{"formula": "an O vacancy with added Cl near the interface of amorphous HfO2 on monolayer WSe2", "case": "2.0 Å into the amorphous HfO2 from interface 1", "xc": "r2SCAN+rVV10", "remark": "one site in one model; the defect moves or rebonds away from this site; includes a wider rearrangement of the stack; a lower structure may be missing; not checked against measurements", "E_pass with Cl2 molecules, EF at midgap of monolayer WSe2, negative means exothermic [eV]": -3.45, "passivation reaction energy (negative if exothermic) from HCl, releasing 1/2 H2 (Fermi level at mid-gap of monolayer WSe2) [eV]": -2.49}
{"formula": "germanium dangling bond with three germanium neighbors after chlorine addition, close to the interface of GeO2 with Ge(001)", "case": "depth in Ge = 1.4 Å, relative to interface 2", "xc": "HSE06 hybrid DFT", "remark": "one site in one model; the site was built around H, so may be tight; a lower structure may be missing; not checked against measurements", "defect passivation energy with chemical potentials set by Cl2 molecules (Fermi energy at Ge midgap, negative if exothermic) [eV]": -0.66, "passivation energy with HCl, releasing 1/2 H2 (negative if exothermic, Fermi level at Ge midgap) [eV]": 0.32}
{"formula": "an N vacancy with added Cl near the interface of SiO2 on Si3N4", "case": "1.1 Å into the amorphous SiO2 from interface 1", "xc": "r2SCAN meta-GGA", "remark": "one site in one model; the defect moves or rebonds away from this site; its rebonding leaves an atom further out short of a bond; not checked against measurements", "ΔE of the passivation reaction with Cl2 molecules as reference, EF = midgap of a-Si3N4 (ΔE < 0 exothermic) [eV]": 0.26, "reaction energy of passivation by HCl with release of 1/2 H2, Fermi level at midgap of amorphous Si3N4 (negative = exothermic) [eV]": 1.23}
{"formula": "•N≡Ga3 dangling bond with an added Cl, near the interface of Si3N4 on polar-face Al0.25Ga0.75N", "case": "1.0 Å into the Al0.25Ga0.75N from its (000-1) nitrogen-face interface with Si3N4 (interface 2)", "xc": "r2SCAN meta-GGA", "remark": "one site in one model; the site was built around H, so may be tight; a lower structure may be missing; the passivant doesn't stay bonded at the defect; the defect moves or rebonds away from this site; not checked against measurements", "ΔE_rxn for passivation at EF = (EC + EV)/2 of Al0.25Ga0.75N (molecular Cl2 reservoir, negative = exothermic) [eV]": 1.15, "ΔEr of passivation by HCl releasing 1/2 H2 (ΔEr < 0 exothermic), EF = midgap of Al0.25Ga0.75N [eV]": 2.12}
{"formula": "germanium dangling bond with three germanium neighbors after chlorine addition, close to the interface of SiO2 with Ge(001)", "case": "depth in Ge = 1.0 Å, relative to interface 2", "xc": "HISS", "remark": "one site in one model; the site was built around H, so may be tight; a lower structure may be missing; not checked against measurements", "defect passivation energy with chemical potentials set by Cl2 molecules (Fermi energy at Ge midgap, negative if exothermic) [eV]": -1.68, "passivation energy with HCl, releasing 1/2 H2 (negative if exothermic, Fermi level at Ge midgap) [eV]": -0.66}